First-principles data

InGaO3 in R3c, rhombohedral, neutral Vac_Ga, 40-atom supercell, referenced to the pure elements | DFT-r2SCAN | defect formation enthalpy ΔH_f: 9.64 eV
L21 VCo2Al(110) surface, 4.0 Å thin film | WC | work function: 4.51 eV
ReRu(11-20) surface in R-3m, rhombohedral, 8.1 Å thin film | DFT-PBEsol | mean density of states in a window of roughly ±0.2 eV centred on E_F: 1.017 states/eV per atom
SnSiS2Se2 in Pm, monoclinic | PET-OMat-S+D3(BJ) (machine-learned potential) | shear modulus (VRH average): 19.41 GPa | E_Hill: 49.47 GPa | Poisson's ratio from the Hill-averaged bulk and shear moduli: 0.274
Mg3CdI8, sheet | DFT-PBE | electron affinity (EA): 3.99 eV
MgZn3O4 in P3m1, trigonal, neutral Vac_Zn (site 6 of 6), 48 atoms per supercell | vdW-DF (remark: doubtful: the moment doesn't fit the electron count, so bands are partly filled on this k-mesh) | net spin magnetisation per cell: 1.732 Bohr magnetons | maximum site-projected spin moment: 0.412 Bohr magnetons
Hf3Se5Te in R3, rhombohedral | MACE-MPA-0 (machine-learned potential) (remark: doubtful: it includes the strain energy of another functional's geometry) | formation energy from the elements: -1.25 eV per atom
ScCu2N2Cl(11-20) surface in P-6m2, hexagonal, 6.3 Å thin film | DFT-r2SCAN | mean density of states in a window of roughly ±0.2 eV centred on E_F: 0.736 states/eV per atom
GaAl4As4Sb in R3m, (11-20) surface, 4.1 Å film | DFT-PBE | electron affinity (EA): 3.69 eV
HfSnS4 in P2/m, monoclinic, atomically thin sheet, 2 ML | DFT (LDA) | electron affinity (EA): 6.61 eV
PtSSe in P3m1, trigonal, atomically thin sheet, 5 ML | DFT-PBEsol (remark: doubtful) | work function: 4.48 eV
MoW2S6 in Cm | SCAN (remark: doubtful) | m_e*: 0.51 mₑ
Ba4Zr2HfPbO12 in I4/mmm, tetragonal | HSE06@PBE | calculated energy gap: 4.20 eV
Hf2N2O in C2/m | DFT-PBE (remark: doubtful: it includes the strain energy of another functional's geometry) | formation energy from the elements: -2.18 eV per atom
Mn3Ir in P6_3/mmc, hexagonal, neutral Ir_Mn, 24-atom supercell, Ir-rich conditions | DFT-PBE (remark: doubtful: the run may have ended in a false, metastable or unconverged electronic or spin state) | defect formation enthalpy ΔH_f: -0.36 eV
C15 yttrium dialuminide, neutral Vac_Y, 24-atom supercell, Al-rich conditions | PET-OMat-S (machine-learned potential) | defect formation enthalpy ΔH_f: 0.81 eV